Formula; Space group; System; Functional; Remark; Result
amorphous InGaZnO4; -; "O atom (bonded to 1 In, 1 Ga and 1 Zn; to 2 In and 1 Zn without the defect; 2.55 Å from the defect) at interstitial H (charge -1; as H on metal; nearest metals In at 1.8 Å, In at 2.0 Å, Ga at 2.7 Å, Zn at 2.7 Å and Zn at 3.0 Å)"; HSE06 on r²SCAN geometries; "such values missed their lab check; a learned potential made the glass; usually not the lowest form at this charge; includes a lasting rearrangement of the glass"; oxygen-17 quadrupolar coupling C_Q 2.20 MHz
bare (0001) face of ruthenium; -; "reaction HfCp2Cl2 → Hf(C5H5)2Cl* + Cl* (HfCp2Cl2 = dichlorobis(cyclopentadienyl)hafnium) at a full inhibitor layer of acetylacetone (enol) (bound by Hacac → C5H7O2* + ½ H2; 2.5 per nm²), 1.57 nm² cell"; r²SCAN+rVV10; "not checked against measurements; from a constrained structure, not a true saddle; the inhibitors move aside, over an unknown barrier; the top may be a constrained point on the way into the layer"; "transition-state energy relative to the separated reactants 0.07 eV; activation barrier from the adsorbed state 1.03 eV; E_TS(inhibited) − E_TS(uninhibited), each at its best site 2.32 eV"
I-covered Cu(111) at a coverage of 13.7 I atoms/nm², starting from the clean surface; -; removal of one surface atom as CuI2(g), 0.66 nm² cell; RPBE//r²SCAN+rVV10; "not checked against measurements; a rebuilt layer, which a real surface needn't reach; an upper bound; r2SCAN+rVV10's magnetism here may be an artefact"; removal energy at the easiest site found, with any ligands taken from the surface 0.89 eV
α-quartz SiO2; P3221; Pd on Si's site, net spin 2 μB at charge 0 and 1 μB at charge -1, in a metastable form at charge -1; HISS; "the spin is unsure; a lower state was found; this method missed its lab check"; "(0/−1) charge transition level above the VBM 3.28 eV; (0/−1) charge transition level below the CBM 5.69 eV"
amorphous HfO2 with 6.7 OH per nm²; -; "reaction [C4H10O3Si]H* + HfCp(NMe2)3 → [C4H10O3Si]Hf(C5H5)(NMe2)2* + HNMe2 (HfCp(NMe2)3 = (cyclopentadienyl)tris(dimethylamido)hafnium) at a full inhibitor layer of butyltrihydroxysilane (bound by Si(nBu)(OH)3 + OH* → SiC4H11O3* + H2O; 4.2 per nm²), 1.19 nm² cell"; ωB97M-V//r²SCAN+rVV10; "not checked against measurements; from a constrained structure, not a true saddle; one patch of a glass that a learned potential made; the reference layer relaxed to a lower form"; "transition-state energy relative to the separated reactants -0.53 eV; activation barrier from the adsorbed state 0.44 eV"
diamond cubic Si; Fd-3m; Ga on Si's site, charge -1, no free-carrier scattering, 1e20 defects/cm³; HSE06 (partly with r²SCAN force constants) + T-matrix and Boltzmann transport; the same calculation in r2SCAN missed its lab check on dopants that give free carriers; "average inverse relaxation time for phonon-defect scattering at 1 THz 0.076 ns⁻¹; average inverse relaxation time for phonon-defect scattering at 1.5 THz 0.50 ns⁻¹; average inverse relaxation time for phonon-defect scattering at 2 THz 2.5 ns⁻¹; average inverse relaxation time for phonon-defect scattering at 3 THz 140 ns⁻¹; average inverse relaxation time for phonon-defect scattering at 4 THz 99 ns⁻¹; average inverse relaxation time for phonon-defect scattering at 6 THz 66 ns⁻¹"
a-In-Ga-Zn-O (In:Ga:Zn = 1:3:6) containing an O_i defect; -; at a site where it rests at charge 0 as a peroxide ion, with O bonded to Ga at 1.88 Å, Zn at 2.04 Å, and O bonded to Ga at 1.99 Å, Zn at 2.00 Å; HSE06 (relaxed in HSE06); "a learned potential made the glass; not checked against measurements, and a related check on crystals missed; the RPA puts such levels lower in energy; one site in one model"; (0/−2) charge transition level below the CBM 1.12 eV
Ge2LiSr; Pnma, no. 62; r2SCAN structure, axes b < a < c; HSE06; -; ballistic conductance per unit area across the (111) plane 0.273 ×10¹⁵ S/m²
amorphous 5:1:3 indium-gallium-zinc oxide; -; "O atom (bonded to 1 Ga and 2 Zn; 3.67 Å from the defect) at interstitial H (charge +1; as a hydroxyl; nearest metals Zn at 2.2 Å, Ga at 2.4 Å, In at 2.5 Å, In at 2.8 Å and In at 2.9 Å)"; LAK on r²SCAN geometries; "such values missed their lab check; a learned potential made the glass"; oxygen-17 quadrupolar coupling C_Q 4.98 MHz
intergranular diffusion of S along the Σ9 (221)[1-10] symmetric tilt boundary in fcc Ag; -; -; PBEsol; the same calculation in r2SCAN missed its lab check; "energy difference between substitutional S and the most stable state of S there 0.00 eV; relative stability of the S_Ag–V_Ag pair (energy above the most stable S state there) 0.34 eV; energy difference between the S interstitial or interstitialcy and the most stable state of S there 0.17 eV"
acid hydrolysis of the Si–N bond in SiH3-NHSiH3 (a cluster model of H-rich nitride or polysilazane) by H3O⁺ in aqueous solution; -; 3 further explicit waters, etchant at 1 mol/L, associative path; ωB97M-V/SMD//B3LYP-D4; "this method missed its lab check; no saddle was found, so a constrained structure stands in for it"; "electronic energy ΔE of the first TS (formation of the silicon-oxygen bond) with the isolated reactants as zero -13.9 kJ/mol; relative electronic energy of transition state 2 (Si-N scission and H transfer, separated reactants as zero) -23.3 kJ/mol"
adsorbate-free Rh (111) facet; -; "Cl atom (bonded to B, and to Rh of the surface; one of 3 alike) of intact adsorbed BCl3, coverage 1.01 per nm²"; r²SCAN ΔSCF on r²SCAN+rVV10 geometries; "its lab check passed, but had no case like this; at best metastable, as a reacted form is lower"; Cl 2p3/2 core-level binding energy relative to E_F (calibrated against one experimental peak) 199.04 eV